First-principles data

Q: What does CCSD(T)//ωB97X-D3(BJ) give for the dissociation of gaseous In(SiH3)3 into In(SiH3)2 and SiH3 (remark: not checked against measurements)?
A: The bond dissociation energy at 0 K is 2.59 eV.

Q: What does rev-vdW-DF2//r²SCAN+rVV10 give for the removal of one surface atom as PCl3(g) on initially bare InP(110), after adsorbing 8.2 Cl per nm² (1.47 nm² cell) (remark: not checked against measurements; a rebuilt layer, which a real surface needn't reach; an upper bound)?
A: The removal energy (at the easiest site found, with any ligands taken from the surface) is 1.72 eV.

Task: estimate the optB88-vdW//rev-vdW-DF2 result for the surface reaction SiHF3_ads → SiHF2_ads + F_ads on CoSi(100), Co/Si termination (remark: not checked against measurements).
Answer: reaction energy (each species adsorbed separately) 0.37 eV

Q: What does rev-vdW-DF2 on r²SCAN+rVV10 geometries give for the reaction Si-CH3 + H2O → Si-OH + CH4 of one molecule with one Si-CH3 bond in OSG network (SiCOH) of composition Si27C18O45H54 with 1.5 silicon atoms per CH3 group (single site chosen for a low-energy transition state: bond length 1.83 Å, Si under attack with 3 O and 1 C neighbors, departing C with 3 H and 1 Si neighbors and angles to the bond of 111°, 111° and 111°) (remark: barely checked against measurements; the glass is a bond-switching model; probably about 0.2 eV too low, to judge by coupled cluster on molecules)?
A: The transition-state energy (relative to the free gas and the empty glass) is 1.57 eV and the activation barrier (from the molecule's lowest state beside the bond) is 1.86 eV.

Task: estimate the r²SCAN+rVV10 result for a surface Zr atom (bonded to 7 O; 1.4 Å below the adsorbate-free surface's top heavy atom) beside reacted ClF3 (split into ClF (on O and Zr) and 2 × F (on Zr)) on bare monoclinic ZrO2(-111) (coverage 0.75 per nm²) (remark: other products may be lower).
Answer: shortest bond length Zr-O 2.08 Å and longest bond length Zr-O 2.43 Å

Task: estimate the DFT (r2SCAN) result for an O atom (bonded to 1 In, 1 Ga and 2 Zn; to 1 In, 1 Ga and 1 Zn without the defect; 3.35 Å from the defect) at interstitial H (charge -1; as a hydroxyl; nearest metals Zn at 2.4 Å, In at 2.6 Å, In at 2.6 Å, Zn at 2.8 Å and In at 3.2 Å) in a-InGaZnO4 (remark: such values missed their lab check; a learned potential made the glass; it may ionize in a larger cell; metals trap two of the electrons, and in HSE06 such forms are almost never as stable as charge +1; includes a lasting rearrangement of the glass).
Answer: quadrupole coupling C_Q of ¹⁷O 2.05 MHz and field-gradient asymmetry η 0.89

Task: estimate the r²SCAN+rVV10 result for tricarbonyl(trimethylenemethane)ruthenium adsorbed on a full inhibitor layer of butylphosphonic acid (bound by BuPO3H2 → PC4H10O3* + ½ H2; 5.6 per nm²), less one molecule per cell, on bare TiN(100) (1.78 nm² cell) (remark: not checked against measurements).
Answer: molecular adsorption energy (negative if bound) -0.54 eV

Q: What does r²SCAN ΔSCF give for a metal with a share of the trapped electrons at an O vacancy holding one H (charge -1; with two electrons trapped on metals) in non-crystalline In–Ga–Zn oxide with [In]:[Ga]:[Zn] = 3:1:1 (remark: not checked against measurements; a learned potential made the glass; most sites may ionize in a larger cell; some sites include a lasting rearrangement of the glass; most sites are probably less stable than at charge +1)?
A: The scatter (1σ) of the core-level Ga 2p binding-energy shift (over 5 sites where that is Ga) is 0.29 eV and the scatter (1σ) of the core-level In 3d binding-energy shift (over 10 sites where that is In) is 0.27 eV.

Q: What does ωB97M-V//PBE0-D3(BJ) give for the gas-phase reaction RuOF3 → RuOF2 + F (remark: not checked against measurements; a ground state's spin is unsure)?
A: The reaction enthalpy at 298 K is 285.4 kJ/mol.

Task: estimate the r²SCAN+rVV10 on r²SCAN geometries result for an added Ru atom in a-HfAl2O5 (q = 0, cell-to-cell mean) (remark: not checked against measurements; a learned potential made the glass; an electronic state is unsure; a lower path may be missing; a saddle is unconfirmed).
Answer: barrier to migrate 10 Å from its lowest site 3.21 eV

Q: What does r²SCAN + T-matrix and Boltzmann transport give for Fe on Ga's site in β-Ga2O3 [C2/m] (octahedral Ga site, neutral, 5 unpaired electrons, 1e20 defects/cm³, averaged over directions) (remark: this method missed its lab check; leaves out scattering by the defect's spin or reorientation; the change in the bonds probably reaches beyond the atoms calculated)?
A: The lattice thermal conductivity at 300 K (free paths limited by boundaries to 20 nm) is 6.13 W/(m K), the lattice thermal conductivity at 300 K (free paths limited by boundaries to 100 nm) is 10.2 W/(m K) and the lattice thermal conductivity at 300 K (free paths limited by boundaries to 1000 nm) is 15.4 W/(m K).

Q: What does RPBE//r²SCAN+rVV10 give for tricarbonyl(1,3-cyclohexadiene)ruthenium adsorbed on bare C54-TiSi2(001) (1.57 nm² cell) (remark: not checked against measurements; includes a rearrangement of the surface; the adsorbed molecule has a nearly broken bond; the slab has a lower form)?
A: The molecular adsorption energy (negative if bound) is -0.75 eV.